A neutral Ga monovacancy (site 2 of 2) in AgGa2LiS4 (I-4, tetragonal) (supercell of 32 atoms) was studied in r2SCAN, where its average outward movement of the atoms coordinating the defect site equals 0.058 angstrom and its greatest distance moved by any host atom equals 0.147 angstrom.

As substituting for Ge in Co6SiGe2 (P-62m) (1 in 6) was studied in PET-OMat-S (machine-learned potential), where its energy of substitution equals 0.1 eV.

MnRhP (P-62m) was studied in PBEsol, where its average DOS within approximately ±0.4 eV of the Fermi level equals 0.535 states/eV per atom, its DOS spin polarization near EF equals -45.17 % and its largest local spin magnetic moment μ_spin equals 3.085 μ_B.

A S substitutional on N in As3Ga6NP2 (Pm, monoclinic) (1-in-4 replacement) was studied in LDA, where its calculated gap between the highest occupied and lowest unoccupied levels equals 0.000 eV.

The (0 0 1) surface plane of Ge2NiSr (Cmcm, orthorhombic) (8.3 Å thick film) was studied in N12, where its calculated band gap equals 0.0 eV.

Within PBEsol, K2PtI2Br2 (Cmmm) is found to have a G_VRH of 6.03 GPa, an isotropic Young's modulus in the Voigt–Reuss–Hill (VRH) scheme of 15.28 GPa, a frequency of the highest optical mode at Γ in the computed cell of 232.4 1/cm, a ΔH_mix relative to K2PtBr4 (P4/mmm) and K2PtI4 (P4/mmm) of 0.501 meV/atom, a Poisson's ratio from the Hill-averaged bulk and shear moduli of 0.266 and a longitudinal sound velocity vl (polycrystalline) of 2.048 km/s.

Within PBEsol, CaS5Sn2 (P-1, triclinic) is found to have a volume of 24 Å³ per atom.

Within r2SCAN, Sn3Ge2SiN8 (R3m) is found to have an a-axis lattice constant of 6.056 angstrom and a c-axis length of 14.80 angstrom.

Within DD-PBE0, neutral antisite Pb on the Ga sublattice (site 1 of 2) in Br6Ga2Pb (R3, rhombohedral) (supercell of 36 atoms) is found to have a calculated widest gap in the density of states around EF of 2.380 eV, a calculated gap between the highest occupied and lowest unoccupied levels of 2.380 eV, a net μ_spin per cell of 1 μ_B and a largest local spin magnetic moment μ_spin of 0.376 μ_B.

Within PET-OMat-S (machine-learned potential), Ga substituting for In in Au5In (P4/mmm) (1 in 4) is found to have an energy of substitution of 0.1 eV.

Within r2SCAN, a P substitutional on Zn in ilmenite-type O3SnZn (R-3, rhombohedral) (25% P doping) (remark: doubtful) is found to have a c-axis length of 16.48 angstrom and a per-atom volume change ΔV/V0 of 19.45 %.

A thin film exposing the (101) face of Al4BaPt4 (~8 Å thick, indexed on the ordered crystal's axes, outermost Al replaced by Zn) was studied in r2SCAN (remark: doubtful), where its average DOS within approximately ±0.2 eV of the Fermi level equals 0.483 states/eV per atom.